Simulation summary

Mn4/W(110), lowest form found, unreacted with the surface / RPBE (remark: the same calculation in r2SCAN+rVV10 missed its lab check) / cluster binding energy per atom vs. separated adatoms on the surface (positive = bound) 0.18 eV / adatom detachment energy (one atom, final state an isolated adatom) 0.27 eV / E<sub>bind</sub> per atom, free-atom reference (positive = stable) 3.23 eV / energy cost of dividing into two surface-bound clusters with 2 and 2 atoms 0.34 eV
Ir_5 on Si(111):CH<sub>3</sub>, one CH<sub>3</sub> per outermost Si atom, lowest form found, unreacted with the surface / r2SCAN+rVV10 (remark: this method missed its lab check; may include a change of the surface itself; an atom lies within the surface; includes the cost of raising sunken adatoms to the surface; rests on an intact structure that is metastable against reacting with the surface) / cluster binding energy per atom vs. separated adatoms on the surface (positive = bound) 0.20 eV / adatom detachment energy (one atom, final state an isolated adatom) 1.20 eV
2-atom Ir cluster on hydroxylated monoclinic HfO2(-111), with 2.3 terminal OH and 2.3 bridging OH per nm², lowest form found, including any reaction with the surface / HSE06+D3(BJ)//r2SCAN+rVV10 (remark: the same calculation in r2SCAN+rVV10 missed its lab check; it reacts with the surface, and a lower structure may well be missing) / cluster binding energy per atom vs. separated adatoms on the surface (positive = bound) 0.47 eV / E<sub>bind</sub> per atom, free-atom reference (positive = stable) 3.78 eV
Sn3/Mo(110), lowest form found, unreacted with the surface / RPBE (remark: the same calculation in r2SCAN+rVV10 missed its lab check) / cluster binding energy per atom vs. separated adatoms on the surface (positive = bound) 0.09 eV / adatom detachment energy (one atom, final state an isolated adatom) 0.11 eV / E<sub>bind</sub> per atom, free-atom reference (positive = stable) 3.95 eV
a 6-atom Re cluster on bare α-Al2O3(0001), lowest form found, unreacted with the surface / GGA-PBEsol (remark: the same calculation in r2SCAN+rVV10 missed its lab check; the flat form isn't level) / cluster binding energy per atom vs. separated adatoms on the surface (positive = bound) 4.42 eV / adatom detachment energy (one atom, final state an isolated adatom) 5.84 eV / E<sub>form</sub> per atom (vs. bulk metal) 2.88 eV / E<sub>bind</sub> per atom, free-atom reference (positive = stable) 5.91 eV / energy cost of dividing into two surface-bound clusters with 4 and 2 atoms 5.98 eV / energy cost of dividing into two surface-bound clusters with 3 and 3 atoms 6.61 eV
2-atom Mo cluster on β-Si3N4(0001) with 6.0 Si-H and 6.0 NH per nm², lowest form found, including any reaction with the surface / GGA-PBEsol (remark: the same calculation in r2SCAN+rVV10 missed its lab check; it reacts with the surface, and a lower structure may well be missing) / cluster binding energy per atom vs. separated adatoms on the surface (positive = bound) 2.55 eV / E<sub>form</sub> per atom (vs. bulk metal) 3.20 eV / E<sub>bind</sub> per atom, free-atom reference (positive = stable) 3.92 eV
In3/Cu(111), lowest form found, unreacted with the surface / GGA-PBEsol (remark: the same calculation in r2SCAN+rVV10 missed its lab check) / cluster binding energy per atom vs. separated adatoms on the surface (positive = bound) 0.04 eV / adatom detachment energy (one atom, final state an isolated adatom) 0.11 eV / E<sub>bind</sub> per atom, free-atom reference (positive = stable) 2.96 eV
Sb4 cluster on freestanding monolayer MoS<sub>2</sub> with one in 16 top S atoms missing, lowest form found, unreacted with the surface / rev-vdW-DF2 (remark: the same calculation in r2SCAN+rVV10 missed its lab check; each separated part has a vacancy of its own; a cluster changed between flat and heaped in this method; the flat form isn't level) / cluster binding energy per atom vs. separated adatoms on the surface (positive = bound) -0.60 eV / adatom detachment energy (one atom, final state an isolated adatom) -0.04 eV / energy cost of dividing into two surface-bound clusters with 2 and 2 atoms 1.09 eV
4-atom Al cluster on Ru(0001), with a full layer of H in fcc hollows, lowest form found, unreacted with the surface / GGA-PBEsol (remark: the same calculation in r2SCAN+rVV10 missed its lab check; a larger cell may hold a lower, longer shape; rests on an intact structure that is metastable against reacting with the surface) / cluster binding energy per atom vs. separated adatoms on the surface (positive = bound) 0.51 eV / adatom detachment energy (one atom, final state an isolated adatom) 0.53 eV / E<sub>form</sub> per atom (vs. bulk metal) 0.20 eV / E<sub>bind</sub> per atom, free-atom reference (positive = stable) 3.61 eV
a 2-atom Ru cluster on bare wurtzite ZnO(10-10), lowest form found, unreacted with the surface / GGA-PBEsol (remark: the same calculation in r2SCAN+rVV10 missed its lab check; rests on an intact structure that is metastable against reacting with the surface) / cluster binding energy per atom vs. separated adatoms on the surface (positive = bound) 1.63 eV / adatom detachment energy (one atom, final state an isolated adatom) 3.27 eV / E<sub>form</sub> per atom (vs. bulk metal) 3.62 eV / E<sub>bind</sub> per atom, free-atom reference (positive = stable) 4.14 eV
Cu2/Ti(0001), lowest form found, unreacted with the surface / GGA-PBEsol (remark: the same calculation in r2SCAN+rVV10 missed its lab check; the program warned about an electronic state; the slab's magnetism may be an artefact) / cluster binding energy per atom vs. separated adatoms on the surface (positive = bound) 0.12 eV / adatom detachment energy (one atom, final state an isolated adatom) 0.24 eV / E<sub>form</sub> per atom (vs. bulk metal) 0.08 eV / E<sub>bind</sub> per atom, free-atom reference (positive = stable) 4.00 eV
2-atom iridium cluster adsorbed on the hydrogen-passivated 4H-SiC(0001) surface (one H per outermost Si), lowest form found, including any reaction with the surface / GGA-PBEsol (remark: the same calculation in r2SCAN+rVV10 missed its lab check; it reacts with the surface, and a lower structure may well be missing) / cluster binding energy per atom vs. separated adatoms on the surface (positive = bound) 0.47 eV / E<sub>form</sub> per atom (vs. bulk metal) 1.98 eV / E<sub>bind</sub> per atom, free-atom reference (positive = stable) 6.39 eV
a 4-atom Al cluster on bare ZrN(100), lowest form found, unreacted with the surface / GGA-PBEsol (remark: the same calculation in r2SCAN+rVV10 missed its lab check) / cluster binding energy per atom vs. separated adatoms on the surface (positive = bound) 0.38 eV / adatom detachment energy (one atom, final state an isolated adatom) 0.70 eV / E<sub>form</sub> per atom (vs. bulk metal) 0.06 eV / E<sub>bind</sub> per atom, free-atom reference (positive = stable) 3.75 eV / energy cost of dividing into two surface-bound clusters with 2 and 2 atoms 0.43 eV
Co_2 on α-cristobalite SiO<sub>2</sub>(101) with 4.9 F/nm², lowest form found, unreacted with the surface / GGA-PBEsol (remark: the same calculation in r2SCAN+rVV10 missed its lab check; the flat form isn't level) / cluster binding energy per atom vs. separated adatoms on the surface (positive = bound) 1.82 eV / adatom detachment energy (one atom, final state an isolated adatom) 3.63 eV / E<sub>form</sub> per atom (vs. bulk metal) 3.84 eV / E<sub>bind</sub> per atom, free-atom reference (positive = stable) 1.98 eV
2-atom In cluster on bare NiSi(010), in the setting Pnma, whose b is the shortest axis, lowest form found, unreacted with the surface / RPBE (remark: the same calculation in r2SCAN+rVV10 missed its lab check; the thin slab distorts; the surface is metastable, as it has a lower form) / cluster binding energy per atom vs. separated adatoms on the surface (positive = bound) -0.07 eV / adatom detachment energy (one atom, final state an isolated adatom) -0.14 eV / E<sub>bind</sub> per atom, free-atom reference (positive = stable) 2.56 eV
Mo_4 on O-terminated TiN(111), O filling every site of the next N layer, lowest form found, unreacted with the surface / r2SCAN+rVV10 (remark: this method missed its lab check; an idealized termination) / cluster binding energy per atom vs. separated adatoms on the surface (positive = bound) 0.67 eV / adatom detachment energy (one atom, final state an isolated adatom) 1.50 eV / E<sub>form</sub> per atom (vs. bulk metal) 2.66 eV / E<sub>bind</sub> per atom, free-atom reference (positive = stable) 3.32 eV / energy cost of dividing into two surface-bound clusters with 2 and 2 atoms 2.09 eV
Ru3/Ta(110), lowest form found, unreacted with the surface / GGA-PBEsol (remark: the same calculation in r2SCAN+rVV10 missed its lab check) / cluster binding energy per atom vs. separated adatoms on the surface (positive = bound) -0.07 eV / adatom detachment energy (one atom, final state an isolated adatom) -0.02 eV / E<sub>form</sub> per atom (vs. bulk metal) 0.11 eV / E<sub>bind</sub> per atom, free-atom reference (positive = stable) 7.66 eV
a 3-atom Rh cluster on bare MgO(100), lowest form found, unreacted with the surface / r2SCAN+rVV10 (remark: this method missed its lab check) / cluster binding energy per atom vs. separated adatoms on the surface (positive = bound) 1.30 eV / adatom detachment energy (one atom, final state an isolated adatom) 2.12 eV / E<sub>form</sub> per atom (vs. bulk metal) 2.97 eV / E<sub>bind</sub> per atom, free-atom reference (positive = stable) 2.82 eV
5-atom gold nucleus on the clean TaC(100) surface, lowest form found, unreacted with the surface / GGA-PBEsol (remark: the same calculation in r2SCAN+rVV10 missed its lab check; a larger cell may hold a lower, longer shape) / cluster binding energy per atom vs. separated adatoms on the surface (positive = bound) 0.39 eV / adatom detachment energy (one atom, final state an isolated adatom) 0.69 eV / E<sub>form</sub> per atom (vs. bulk metal) 0.52 eV / E<sub>bind</sub> per atom, free-atom reference (positive = stable) 3.21 eV / energy cost of dividing into two surface-bound clusters with 3 and 2 atoms 1.05 eV
Au_6 cluster supported on a WSe<sub>2</sub> monolayer, lowest form found, unreacted with the surface / HSE06+D3(BJ)//r2SCAN+rVV10 (remark: the same calculation in r2SCAN+rVV10 missed its lab check; the flat form isn't level) / cluster binding energy per atom vs. separated adatoms on the surface (positive = bound) 1.40 eV / E<sub>bind</sub> per atom, free-atom reference (positive = stable) 2.35 eV / energy cost of dividing into two surface-bound clusters with 4 and 2 atoms 1.91 eV
6-atom Ni cluster on bare Ta-terminated θ-TaN(0001), lowest form found, unreacted with the surface / GGA-PBEsol (remark: the same calculation in r2SCAN+rVV10 missed its lab check) / cluster binding energy per atom vs. separated adatoms on the surface (positive = bound) 0.17 eV / adatom detachment energy (one atom, final state an isolated adatom) 0.42 eV / E<sub>form</sub> per atom (vs. bulk metal) -0.36 eV / E<sub>bind</sub> per atom, free-atom reference (positive = stable) 5.82 eV / energy cost of dividing into two surface-bound clusters with 4 and 2 atoms 0.68 eV / energy cost of dividing into two surface-bound clusters with 3 and 3 atoms 0.62 eV
6-atom Ir cluster on bare β-Mo<sub>2</sub>N(001), lowest form found, unreacted with the surface / RPBE (remark: the same calculation in r2SCAN+rVV10 missed its lab check; rests on an intact structure that is metastable against reacting with the surface; the flat form isn't level) / cluster binding energy per atom vs. separated adatoms on the surface (positive = bound) 0.12 eV / adatom detachment energy (one atom, final state an isolated adatom) 0.71 eV / E<sub>form</sub> per atom (vs. bulk metal) 0.74 eV / E<sub>bind</sub> per atom, free-atom reference (positive = stable) 5.79 eV / energy cost of dividing into two surface-bound clusters with 4 and 2 atoms 2.02 eV / energy cost of dividing into two surface-bound clusters with 3 and 3 atoms 1.36 eV
2-atom Al cluster on the Al(111) surface, lowest form found, unreacted with the surface / r2SCAN+rVV10 (remark: this method missed its lab check) / cluster binding energy per atom vs. separated adatoms on the surface (positive = bound) 0.20 eV / adatom detachment energy (one atom, final state an isolated adatom) 0.41 eV / E<sub>form</sub> per atom (vs. bulk metal) 0.67 eV / E<sub>bind</sub> per atom, free-atom reference (positive = stable) 3.07 eV
Rh6/Pt(111), lowest form found, unreacted with the surface / r2SCAN+rVV10 (remark: this method missed its lab check; includes a change of the slab's own moment; the program warned about an electronic state; its magnetic state differs between methods) / cluster binding energy per atom vs. separated adatoms on the surface (positive = bound) 0.74 eV / adatom detachment energy (one atom, final state an isolated adatom) 0.94 eV